First-principles data

Task: estimate the r²SCAN, for the best-conducting or the mean polarisation result for Heusler Cu₂ZrAl (Fm3̄m) (remark: above a zero of ε1 at 1.06 eV that is too damped to count).
Answer: lowest plasmon energy for the electric field along the most conductive direction or averaged over directions 14.85 eV

Task: estimate the r²SCAN, for the best-conducting or the mean polarisation result for monoclinic In₂Sn (C2/m).
Answer: lowest plasmon energy for the electric field along the most conductive direction or averaged over directions 11.68 eV

Q: What does r²SCAN+rVV10, for the best-conducting or the mean polarisation give for tetragonal MgNiIn₄ (P4/mmm)?
A: The lowest plasmon energy for the electric field along the most conductive direction or averaged over directions is 11.76 eV.

Task: estimate the r²SCAN, for the best-conducting or the mean polarisation result for tetragonal FeCo₅Ga₄ (P4/mmm) (remark: above a zero of ε1 at 1.05 eV that is too damped to count).
Answer: lowest plasmon energy for the electric field along the most conductive direction or averaged over directions 18.01 eV

Q: What does r²SCAN+rVV10, for the best-conducting or the mean polarisation give for In4SbTe3 (I4/mmm) (remark: above a zero of ε1 at 1.43 eV that is too damped to count)?
A: The lowest plasmon energy for the electric field along the most conductive direction or averaged over directions is 14.15 eV.

Task: estimate the r²SCAN, for the best-conducting or the mean polarisation result for orthorhombic titanium(III) oxyfluoride (TiOF) (Pmmn).
Answer: lowest plasmon energy for the electric field along the most conductive direction or averaged over directions 2.71 eV

Task: estimate the r²SCAN, for the best-conducting or the mean polarisation result for tetragonal Mn₃Al₅ (P4/mmm).
Answer: lowest plasmon energy for the electric field along the most conductive direction or averaged over directions 17.27 eV

Task: estimate the r²SCAN, for the best-conducting or the mean polarisation result for Li2Sr3Nb4O13 (I4/mmm).
Answer: lowest plasmon energy for the electric field along the most conductive direction or averaged over directions 1.78 eV

Q: What does r²SCAN, for the best-conducting or the mean polarisation give for cubic Co₂TiGe (Fm3̄m) (remark: above a zero of ε1 at 0.59 eV that is too damped to count)?
A: The lowest plasmon energy for the electric field along the most conductive direction or averaged over directions is 17.87 eV.

Q: What does r²SCAN, for the best-conducting or the mean polarisation give for tetragonal CaPdBi₂ (P4/nmm) (remark: above a zero of ε1 at 2.76 eV that is too damped to count)?
A: The lowest plasmon energy for the electric field along the most conductive direction or averaged over directions is 12.99 eV.

Task: estimate the r²SCAN, for the best-conducting or the mean polarisation result for tetragonal Zr₅In₄Al (P4/mmm) (remark: above a zero of ε1 at 1.27 eV that is too damped to count).
Answer: lowest plasmon energy for the electric field along the most conductive direction or averaged over directions 14.54 eV

Q: What does r²SCAN, for the best-conducting or the mean polarisation give for rhombohedral Hf₃O (R3̄c) (remark: above a zero of ε1 at 0.40 eV that is too damped to count)?
A: The lowest plasmon energy for the electric field along the most conductive direction or averaged over directions is 10.38 eV.